the aqueous oxidation of the Si-Si bond of Si(OH)3-SiH3 (a cluster model of silicon) by H2O2, no further explicit waters, etchant at 1 mol/L, multistep oxidation; LC-ωPBE-D3(BJ)/SMD//B3LYP-D4 (remark: this method missed its lab check); ΔG‡ at 25 °C (maximum rise in G from the reactants or any prior minimum): 126.5 kJ mol⁻¹; log10 of the per-bond transition state theory rate in s⁻¹ at 25 °C in 1 M etchant: -9.4
sigma-5 (210)[001] symmetric tilt grain boundary in fcc Cu with Al impurity, A = 0.86 nm² per solute; PBEsol (remark: the same calculation in r2SCAN missed its lab check); solute segregation energy to the lowest-energy site from a substitutional site in bulk Cu (negative if bound): -0.20 eV
wurtzite AlN with Sc on 41.7% of the cation sites, (0001) film at -1% biaxial strain, one quasi-random Al28Sc20N48 cell, uniform polarization reversal through the layered hexagonal structure; LDA; spontaneous polarisation along c, taken as half the switched charge: 105.3 μC/cm2
adsorbed CH₂CHCHCH on Ru(0001); rev-vdW-DF2; total net Bader charge summed over the adsorbate atoms: -0.56 e; Δφ on adsorption at 1.02 nm² per adsorbate: -0.67 eV; maximum harmonic vibrational wavenumber of the adsorbate: 3078 1/cm
the gas-phase abstraction Pt(CH3)2(cod) + CH3 → Pt(CH2)(CH3)(cod) + CH4, cod: 1,5-cyclooctadiene; ωB97X-D3(BJ); ΔS of reaction at 1 bar and 298 K: -1.6 J/(mol K); zero-point energy correction to the reaction enthalpy: 5.3 kJ mol⁻¹
an isolated pair of neutral He and Xe atoms, lowest electronic state found, the interaction energy over the bare nuclei's repulsion; scalar-relativistic r2SCAN (remark: this method missed its lab check on noble gases' repulsion below 80 eV); screening function φ(0.8 Å): 0.0360; screening function φ(0.9 Å): 0.0273; screening function φ(1 Å): 0.0213; screening function φ(1.1 Å): 0.0170; screening function φ(1.2 Å): 0.0138; screening function φ(1.3 Å): 0.0113
β-Ga₂O₃ (C2/m) with 8.33% Lu occupancy of the Ga sublattice (N_Lu = 3.2×10²¹ cm⁻³), charge-neutral periodic doping, site bonded to 6 oxygen atoms, cell fixed to the undoped r2SCAN lattice, no spin-orbit interaction; TASK on r2SCAN geometries (remark: the same calculation in HSE06 missed its lab check); calculated doped-minus-undoped band gap difference using the host-like band edges: 0.304 eV
amorphous InGaZnO4 of low density (5.24 g/cm³), Zn atom (bonded to 4 O; 3.42 Å from the defect) at an O vacancy (charge +2; the missing O was bonded to 1 In, 1 Ga and 1 Zn; nearest metals Zn at 2.2 Å, Ga at 3.0 Å, Zn at 3.4 Å, In at 3.4 Å and Zn at 3.4 Å); r2SCAN (remark: such values missed their lab check; a learned potential made the glass; the structure isn't a minimum in HSE06; includes a lasting rearrangement of the glass); ⁶⁷Zn quadrupole coupling constant (C_Q): 26.5 MHz; η (EFG): 0.70
Ca1 F2 in Fm-3m, #225, Hf_Ca; r2SCAN with HSE06 band edges (remark: spin-orbit coupling matters here, and is left out; less sure for a partly filled d or f shell; the host's gap may be too narrow); (+1/+2) charge transition level above the VBM: 6.98 eV; (+1/+2) charge transition level below the CBM: 2.47 eV; (-2/-1) charge transition level above the VBM: 9.06 eV; (-2/-1) charge transition level below the CBM: 0.38 eV
Al-doped ferroelectric HfO₂ (Pca21, 6.25% cation substitution, 1.56% of O sites vacant for charge compensation) with dopants filling adjacent (001) cation planes one after another, mechanically free Hf₃₀Al₂O₆₃ cell, single-domain switching, spacer layers turning polar and polar layers nonpolar; r2SCAN+rVV10 (remark: not checked against measurements); energy of the polarization-reversed state with respect to the starting state, for a fixed dopant arrangement: 25.4 meV per formula unit; spontaneous polarisation along c, taken as half the switched charge: 47.3 μC/cm2
Al(CH3)3 adsorbed on Al-terminated RuAl(100) precovered with 1.9 tmm per nm², 1.07 nm² cell, tmm: trimethylenemethane; rev-vdW-DF2; total net Bader charge summed over the adsorbate atoms: -0.33 e; work function shift upon adsorption: -0.04 eV; maximum harmonic vibrational wavenumber of the adsorbate: 3001 1/cm
amorphous In-Ga-Zn oxide (In:Ga:Zn = 3:1:1), H atom (neighbours Ga at 1.58 Å (which has 3 O), In at 2.23 Å (4 O); nearest O at 2.29 and 2.47 Å) at an O vacancy holding one H (charge 0; as H on metal; the missing O was bonded to 2 In, 1 Ga and 1 Zn; nearest metals In at 2.0 Å, In at 2.1 Å, In at 2.5 Å, Zn at 2.6 Å and Ga at 3.2 Å); LAK on r2SCAN geometries (remark: not checked against measurements; a learned potential made the glass; this form is never the stable one in HSE06); isotropic hyperfine constant A_iso of ¹H: 45.3 MHz; ¹H A-tensor principal value (smallest by absolute value): 43.6 MHz; ¹H A-tensor principal value (middle by absolute value): 45.2 MHz; principal value of A(¹H) with the largest magnitude: 47.2 MHz
NH₂ adsorbed on Al/Rh-terminated RhAl(110), slab cell with a surface area of 1.01 nm²; optB88-vdW//rev-vdW-DF2 (remark: not checked against measurements; the surface itself rearranges; at best metastable in rev-vdW-DF2; a forced packing, past saturation); mean formation energy per adsorbate at 15.8 per nm², against NH₃(g) and H₂(g): 0.31 eV
RP-type layered perovskite Sr₅Ti₄O₁₃, (001) film at -3% biaxial strain, space group Ccce; r2SCAN+rVV10 (remark: not checked against measurements); ΔE_strain relative to the unstrained structure: 508.0 meV per formula unit; ½(σ11 + σ22) in the film plane (positive when tensile): -9.9 GPa
gaseous CF2I2, name: difluorodiiodomethane; binary-encounter-Bethe (BEB) theory on Hartree-Fock orbitals with an ωB97M-V threshold (remark: not checked against measurements); total cross section for ionization by electron impact at 70 eV: 12.6 Å²; total cross section for ionization by electron impact at 100 eV: 12.1 Å²; total cross section for ionization by electron impact at 200 eV: 9.51 Å²; total cross section for ionization by electron impact at 500 eV: 5.60 Å²; total cross section for ionization by electron impact at 1000 eV: 3.40 Å²
hcp-Zr symmetric tilt GB, GB plane (10-11), tilt axis [1-210]; PBEsol (remark: not checked against measurements); work of separation of the interface: 3.40 J/m^2
gas-phase reaction AsH2(OEt) → AsH2 + OEt; CCSD(T)//PBE0-D3(BJ) (remark: not checked against measurements); bond dissociation energy at 298 K (as an enthalpy): 281.4 kJ mol⁻¹
2H-WSe₂ in P6₃/mmc, #194, Hf_W; HSE06 (remark: a lower state may be missing); most positive stable charge state: 0.00 e
amorphous In2O3, O atom (bonded to 4 In; 3.00 Å from the defect) at interstitial H (charge -1; as H on metal; nearest metals In at 1.7 Å, In at 2.0 Å, In at 3.0 Å, In at 3.1 Å and In at 3.1 Å); HSE06 on r2SCAN geometries (remark: such values missed their lab check; a learned potential made the glass; usually not the lowest form at this charge; includes a lasting rearrangement of the glass); ¹⁷O quadrupolar coupling constant C_Q: -4.28 MHz
(001) face of bare monoclinic WO₃, ordered monolayer of the phosphonic acid C12H24F3O3P (R-PO(OH)2 → RPO3H* + H*, R = 12,12,12-trifluorododecyl, H* on a surface anion), molecules packed at 3.69 per nm², 2 to a cell; rev-vdW-DF2 (remark: this kind of calculation missed its lab check; such tilts were far too large; protons moved, so the layer isn't quite the equation's product); avg. tail tilt vs. surface normal: 49 °
hexagonal La₂O₃ in P-3m1, #164, Liᵢ, best-case growth conditions for incorporation, μ_Li = 0 eV with the elemental standard state as zero; r2SCAN with HSE06 band edges (remark: a lower state may be missing; not checked against measurements); E_f(q = +1, EF = E_VBM): -2.73 eV; E_form (EF at midgap): -0.08 eV
clean (111) surface of platinum, O atom (in C9H9O3Ru; bonded to C; O-C 1.15 Å) of the adsorbed product of the step Ru(dmbd)(CO)3 → C9H9O3Ru* + H* (Ru(dmbd)(CO)3 dissociates at a C-H bond of one of the diene's methyls; dmbd = 2,3-dimethylbutadiene), surface concentration Γ = 0.94 nm⁻²; r2SCAN on r2SCAN+rVV10 geometries (remark: the program warned about the relaxation's electronic state; the product may have lower forms; a charge-transfer final state, so the main line may lie higher); final-state partial charge on O from Bader analysis, including the charge of the core hole: -0.71 e; core-hole-induced increase in the adsorbate's Bader electron count (overestimates CT): 0.84
the aqueous cleavage of the Si-H bond of Si(OSiH3)3-H (a cluster model of silicon's native oxide) by OH⁻ with N(CH3)4⁺, 3 further explicit waters, etchant at 1 mol/L, its parts already together, associative path; ωB97M-V/SMD//B3LYP-D4 (remark: this method missed its lab check); Gibbs free energy of the product complex relative to the separated reactants at 25 °C: -102.2 kJ mol⁻¹
H-passivated AlN(0001), reaction Ga(CH3)3(g) + H* → Ga(CH3)2* + CH4(g) (exchange with a surface group; the molecule's C atom bonds to the surface group's H atom, and the rest of the molecule stays on the surface) at a surface Al atom, three-quarters of the surface atoms H-terminated, A = 1.00 nm² per cell; rev-vdW-DF2//r2SCAN+rVV10 (remark: not checked against measurements; other bonds change too; the product isn't quite the equation's); reverse reaction barrier relative to the adsorbed product state: 1.22 eV
the reaction HCl* + O* → OH* + Cl* on Si-terminated C54-TiSi2(111); RPBE//rev-vdW-DF2 (remark: not checked against measurements); energy of reaction with all species adsorbed separately: -0.39 eV
La,W-codoped polar orthorhombic ZrO₂ (Pca2₁) with 6.25% La and 3.12% W on the cation sites, zero external stress, random alloy modelled by one Zr₂₉La₂WO₆₄ SQS; PBEsol (remark: not checked against measurements); ⟨ε∞⟩: 5.55
asymmetric 40.5° grain boundary (5 -14 3)/(-5 -13 6) (Σ23) in bcc Ta; r2SCAN (remark: not checked against measurements); grain boundary energy (γgb): 1.39 J/m^2
amorphous Si₃₆N₂₂C₂₈H₅₄ (SiCN:H, [H] = 39 at.%), reaction Si-N + H2 → Si-H + H-N of one molecule with one Si-N bond, at one 1.77 Å bond picked for a low product, with the attacked Si bonded to 1 H, 1 N and 2 C, and the leaving N to 1 H and 2 Si at angles of 114° and 121° to the bond; rev-vdW-DF2 on r2SCAN+rVV10 geometries (remark: not checked against measurements; the glass is a bond-switching model); initial-state energy (molecule next to the bond) referenced to the free gas and the bare glass: -0.12 eV
amorphous In-Ga mixed oxide with a molar In-to-Ga ratio of 1:5, O atom (bonded to 2 In and 1 Ga; 3.04 Å from the defect) at interstitial H (charge -1; as H on metal; nearest metals Ga at 1.6 Å, Ga at 2.0 Å, Ga at 2.4 Å, In at 3.1 Å and Ga at 3.2 Å); r2SCAN (remark: not checked against measurements; a learned potential made the glass; usually not the lowest form at this charge; without the cell's charged background, about 0.2 eV higher per unit of positive charge; with the core hole its sign may differ); O 1s binding energy shift without final-state effects, relative to the O average in the defect-free film: -0.55 eV; change in the atom's initial-state O 1s binding energy on introducing the defect: 0.09 eV
(10-14) surface of NiCl₂, reaction NiI* + Cl* + HI(g) → NiI2* + HCl(g) at a top Ni atom (originally bonded to 5 Cl), 1.44 nm² slab cell; HSE06-D3(BJ)//r2SCAN+rVV10 (remark: not checked against measurements); energy of reaction for ligand uptake: -0.25 eV
rutile SnO₂, F_O, charge-state-specific ground-state geometry; r2SCAN (remark: not checked against measurements); lowest principal elastic dipole moment at charge +1 and EF = Ev (positive sign: defect expands the lattice): -4.9 eV; middle eigenvalue of the elastic dipole tensor, charge state +1, EF at the valence band maximum (positive for lattice expansion): 2.3 eV; P_max(q = +1, EF = E_VBM), largest eigenvalue of the elastic dipole tensor (positive = expansion): 5.9 eV
gas-phase reaction As(NEt2)3 + H2O → As(NEt2)2(OH) + HNEt2; PBE0-D3(BJ) (remark: not checked against measurements; the barrier from the reactants' complex may be much higher); one-step enthalpic barrier at 298 K, measured from the isolated reactants: 63.0 kJ mol⁻¹; ΔS_act at 298 K, 1 bar (one step, reactants at infinite separation): -170 J/(mol K)